First-principles data

| compound | symmetry | method | energy of formation [eV per atom] |
|---|---|---|---|
| monoclinic Cd(C₆H₆PO₂)Cl·H₂O | C2/c, monoclinic | r²SCAN+rVV10 | -0.60 |
| tetragonal Au₂CaO₄ | I4₁/amd, tetragonal | r²SCAN+U | -1.12 |
| rhombohedral Al₃CrO₈Zn₂ | R-3m, rhombohedral | r²SCAN+U | -2.80 |
| YV3O9 | P21/m | HSE06 | -2.66 |
| tetragonal Sc₄Zn | I4/mmm, tetragonal | r²SCAN | -0.12 |
| tetragonal Bi₂Nb₄Ni | I4/mcm, tetragonal | r²SCAN | -0.08 |
| orthorhombic N₆Sr₇Ti | Pbcn, orthorhombic | r²SCAN | -0.98 |
| monoclinic BaCuF₇In | C2/c, monoclinic | r²SCAN+U | -2.98 |
| orthorhombic BaIn₄Se₇ | Pmn2₁, orthorhombic | r²SCAN+rVV10 | -0.97 |
| orthorhombic Cd₂OS | Pna2₁, orthorhombic | HSE06 | -0.88 |
| HfVSi | I4/mmm | r²SCAN | -0.77 |
| SmNi2Sb2 | P4/nmm | r²SCAN | -0.66 |
| tetragonal Hf₄N₄Ti | I4/m, tetragonal | r²SCAN | -1.71 |
| V10In6C | P-31m | r²SCAN | 0.05 |
| Pt5CdP | P4/mmm | r²SCAN | -0.41 |
| HgPb4 | R-3m | r²SCAN | 0.02 |
| cubic praseodymium dititanate | Fd-3m, cubic | r²SCAN | -3.52 |
| orthorhombic MgP₂ | Pna2₁, orthorhombic | r²SCAN | -0.48 |
| tetragonal HgNa₂O₂ | I4/mmm, tetragonal | r²SCAN | -1.21 |
| monoclinic MoO₅Zr | C2/c, monoclinic | r²SCANh | -2.70 |
| hexagonal GaMgPr | P-62m, hexagonal | PBEsol | -0.49 |
| orthorhombic Au₂O₇Se₂ | Pba2, orthorhombic | r²SCAN+rVV10 | -0.51 |
| CaFeF5 | P21/c | r²SCAN+U | -3.32 |
| Dy2CoGa6 | Fm-3m | r²SCAN | -0.57 |
| ZnZrNb2O8 | C2/c | HSE06 | -2.77 |
| orthorhombic NbSi | Pnma, orthorhombic | r²SCAN | -0.59 |
| orthorhombic ordered Ba₀.₅Ca₀.₅O | Pnma, orthorhombic | r²SCAN | -2.93 |
| Ti2VMo2 | R-3m | r²SCAN | -0.07 |
| La2Zr2O5S2 | I4/mmm | r²SCAN | -3.41 |
| Cu2HgGeSeS3 | Cm | r²SCANh | -0.39 |
| rhombohedral Gd₂Ni₇ | R-3m, rhombohedral | r²SCAN | -0.31 |
| orthorhombic Mg₂O₃Sr | Immm, orthorhombic | HSE06 | -2.72 |